First-principles data

With DFT (PBEsol), we obtain for the SnFr2I4 (100) surface (space group No. 139) (film 6.1 angstroms in thickness) a calculated band gap of 1.66 eV. With DFT (PBEsol), we obtain for a film with its surfaces parallel to the (110) planes of Sn4Au5Cu (thickness of about 12 Å, with substitution of the outermost Sn by Ag) a workfunction of 4.55 eV. With HSEsol+SOC, we obtain for the Pd3Mg2Sb (11-20) surface (space group No. 164) (film 9.1 angstroms in thickness) a workfunction of 4.21 eV. With r2SCAN+D3(BJ)-ATM, we obtain for the (010) surface of BaCaSi (space group Pnma) (7.5 Å film) an E_surf of 0.83 J/m². With DFT (PBEsol), we obtain for a neutral Zr interstitial in ZrTi2N (space group Cmmm) (36-atom cell, from the pure elements) a ΔEf of 5.56 eV. With DFT (PBEsol), we obtain for the Sn2Ag4Se5 (10-11) surface (space group No. 166) (film 3.6 angstroms in thickness) an electronic DOS in a window of about ±0.2 eV centered on the Fermi energy of 0.604 states/eV per atom. With r2SCAN+D3(BJ), we obtain for A-type Y2O3 (space group P-3m1) a calculated direct band gap of 5.266 eV. Experimentally, Y2O3 (Ia-3) has a band gap of 5.6 eV (approximate value). With DFT (PBEsol), we obtain for a neutral Au-on-Cu antisite in AuCu (space group Pmma) (32-atom cell, Cu-rich) a ΔEf of 0.45 eV. Calculations on Se on the S site (SeS) in SnHfS2Te2 (space group No. 164) (1/8 substitution) with HSE06+D3(BJ) (remark: doubtful: it includes the strain energy of another functional's geometry) yield an energy of substitution of 0.22 eV. With HSEsol, we obtain for the (110) surface of CaZr4Zn5 (space group P4/mmm) (9.5 Å film) (remark: doubtful: it includes the strain energy of another functional's geometry) an E_surf of 1.59 J/m². With DFT (PBEsol), we obtain for Al5P4Sb (space group No. 82) an aggregate shear-wave velocity VS of 3.798 km s⁻¹ and a Debye temperature from elastic constants of 449.9 K. Calculations on Ni3Pd2PtFe4 (space group No. 99) with DFT (PBEsol) yield a lowest zone-centre optic mode frequency (negative when imaginary) of 53.69 cm-1. Calculations on Ru3Ge (space group No. 194) with PET-OMAD-S (machine-learned potential) yield a C44 of 76.88 GPa and a Poisson's ratio from the Hill-averaged bulk and shear moduli of 0.365. With N12, we obtain for MnCaCsCl6 (space group No. 5) a magnetic moment per atom of 0.44 μ_B/atom. Calculations on a neutral Se monovacancy (VSe) (next to 2 Cd and 2 Zn) in ZnCd3Se2Te2 (space group No. 38) (supercell size: 32 atoms, reference: pure elements) with HSE06 hybrid DFT (remark: doubtful: it includes the strain energy of another functional's geometry) yield a ΔEf of 3.15 eV. With r2SCAN meta-GGA, we obtain for Cd on the Mg site (CdMg) in Ag5MgCa4 (space group No. 123) (1/4 substitution) an electronic DOS in a window of about ±0.4 eV centered on the Fermi energy of 0.530 states/eV per atom. With DFT (PBEsol), we obtain for the CoRhHfSc (110) surface (space group No. 216) (film 6.7 angstroms in thickness) (remark: doubtful) an electronic DOS in a window of about ±0.2 eV centered on the Fermi energy of 0.657 states/eV per atom. With HSE06 hybrid DFT, we obtain for the Cu2AuY3Mg3 (10-10) surface (space group No. 189) (film 6.4 angstroms in thickness) a calculated band gap of 0.00 eV. With DFT (PBEsol), we obtain for Pt substituting for Ni in RhNi2Zn3 (space group P4/mmm) (1 in 8) an energy of substitution of -0.53 eV. Calculations on CuAg5Sc6 (space group No. 71) with HSEsol yield an electronic DOS in a window of about ±0.4 eV centered on the Fermi energy of 0.572 states/eV per atom. Calculations on the (10-10) surface of Ta2Co3Si (space group P63/mmc) (12.5 Å film) with r2SCAN meta-GGA yield an electronic DOS in a window of about ±0.2 eV centered on the Fermi energy of 1.011 states/eV per atom. Calculations on Zn5Zr2Sc (space group No. 139) with BEEF-vdW yield a calculated band gap of 0.00 eV. Calculations on neutral interstitial Cu (Cu_i) in Cr4CoCuS8 (space group No. 216) (supercell size: 28 atoms, reference: pure elements) with rMS-RPBEl (remark: doubtful: it includes the strain energy of another functional's geometry) yield a ΔEf of 0.81 eV. Calculations on L12 InPt3 (space group No. 221) with AM05 yield an electronic DOS in a window of about ±0.4 eV centered on the Fermi energy of 0.712 states/eV per atom. Calculations on FeMn2Si (space group No. 139) with DFT (PBEsol) (remark: doubtful) yield an electronic DOS in a window of about ±0.4 eV centered on the Fermi energy of 0.925 states/eV per atom, a near-EF spin polarization of 73.02 % and a highest spin moment of any atom of 2.329 μB. Calculations on a neutral Ti vacancy in Cr2TiHf2N5 (space group R-3m) (40-atom cell, from the pure elements) with MACE-MPA-0 (machine-learned potential) yield a ΔEf of 2.61 eV. Calculations on NiCuCa2Si4 (space group No. 44) with DFT (PBEsol) yield a mean Cu–neighbor distance (6 nearest neighbors) of 2.372 angstrom. Calculations on arsenopyrite-type FeSbS with HSE06 hybrid DFT yield an enthalpy of formation of -0.05 eV/atom. Calculations on Hf3AlN (space group Cmcm) with r2SCAN meta-GGA yield a unit-cell edge length a of 3.307 angstrom, a unit cell dimension b of 11.35 angstrom and a unit-cell parameter c of 8.852 angstrom. With r2SCAN+SOC, we obtain for Mg on the Ag site (MgAg) in AgAu4 (space group No. 139) (1/5 substitution) an electronic DOS in a window of about ±0.4 eV centered on the Fermi energy of 0.259 states/eV per atom. With DFT (PBEsol), we obtain for Ca2ZnNAs (space group P21/m) a volume of 19.1 A^3/atom. With HSE06 hybrid DFT, we obtain for the Hg3CdSe2Te2 (11-20) surface (space group No. 160) (film 11.2 angstroms in thickness) a calculated direct band gap of 1.156 eV.